a mean-field microkinetic model on optB88-vdW//rev-vdW-DF2 (worse than guessing on published processes) run on RhCl3/AlH3(N(CH3)3) thermal ALD process for Rh on Rh(111), doses: 10 Pa for 2 s then 100 Pa for 10 s, with 5 s purges (remark: this model missed its lab check; some by-products' volatility is assumed; saturation is unsure, as dense layers rebuild the surface; unlimited, CVD-like growth from an endless supply of gas, off the film's composition, with solid C favoured; the co-reactant alone keeps depositing its own metal) finished: net growth per cycle (GPC) of Rh at 400 °C = 43 atoms/nm²